Sc5Hf3 (space group P-6m2, hexagonal); DFT (PBEsol); net magnetic moment: 0.00 μB/atom
TlLu15Bi16O48 (space group R3, rhombohedral); r²SCANh; theoretical band gap with spin-orbit coupling: 3.64 eV; density: 9.39 g/cm³; energy above competing phases: 46 meV/atom
Be27TeS26 (space group F-43m, cubic); r2SCAN meta-GGA; formation energy: -1.18 eV/atom
Zn2PH2F3 (space group Pmmn, orthorhombic); HSE06 hybrid DFT; net magnetic moment: 0.00 μB/atom
SrCu2SnSe4 (space group Ama2, orthorhombic); HSEsol; theoretical least direct gap: 1.53 eV; theoretical band gap with spin-orbit coupling: 1.46 eV; density: 5.54 g/cm³; energy above competing phases: 2 meV/atom
Sb2TeSe2 (space group P21/c, monoclinic), (010) surface; r²SCAN+rVV10; surface energy: 0.20 J/m2
LaUPt2 (space group Pmmn, orthorhombic); r2SCAN meta-GGA; shear modulus: 27 GPa; Young's modulus: 73 GPa
BaP2N4 (space group P6322, hexagonal); r²SCAN+rVV10; bulk modulus: 161 GPa
Ti4TaN5 (space group I4/m, tetragonal); r2SCAN meta-GGA; bulk modulus: 307 GPa
Zr3O3N2 (space group C2/c, monoclinic), (22-1) surface; r2SCAN meta-GGA; surface energy: 1.10 J/m2
LiBa2B5O10 (space group P21/m); r2SCAN meta-GGA; net magnetic moment: 0.00 μB/atom
Ti3WC4 (space group Pm-3m, cubic); r2SCAN meta-GGA; mean surface energy of the equilibrium shape: 1.61 J/m²; share of the equilibrium shape on its main form of face: 100 %; flatness of the equilibrium shape: 1; elongation of the equilibrium shape: 1; formation energy of a 5 nm particle: -0.631 eV per atom
K8Gd8O13N3H3 (space group R-3m, rhombohedral), (10-11) surface; r2SCAN meta-GGA; surface energy: 0.50 J/m2
Ba7SrTi8O24 (space group I4mm); r²SCAN+rVV10; formation energy: -3.49 eV/atom
PdAu7 (space group I4/mmm); r2SCAN meta-GGA; shear modulus: 25 GPa; Young's modulus: 71 GPa
MnFeAl12 (space group Amm2, orthorhombic); r2SCAN meta-GGA; formation energy: -0.12 eV/atom
KSr7Bi3Te3 (space group R3, rhombohedral); HSE06 hybrid DFT; theoretical least direct gap: 1.66 eV; theoretical band gap with spin-orbit coupling: 1.18 eV
CaAl2O4 (space group P21/m); r2SCAN meta-GGA; net magnetic moment: 0.00 μB/atom
Ba3Nb8H2O11 (space group I4/mmm); r2SCAN meta-GGA; net magnetic moment: 0.00 μB/atom
CoNi2Pt (space group P4/mmm, tetragonal); r2SCAN meta-GGA; formation energy: -0.09 eV/atom
NdYZn2As2O2 (space group R3m, rhombohedral); r2SCAN meta-GGA (remark: 4f moments left out); net magnetic moment: 0.00 μB/atom
Li6ZnO4 (space group Cmcm, orthorhombic); r2SCAN meta-GGA; formation energy: -1.89 eV/atom
SrY2Ga2O5S2 (space group I4/mmm); HSE06 hybrid DFT; theoretical band gap: 3.46 eV
chalcopyrite BeSiN2 (space group I-42d, tetragonal), Cu_i; a hydrogen-like model (on r²SCAN's band mass) (remark: a hydrogen-like estimate); defect's donor level, below the conduction-band bottom: 0.07 eV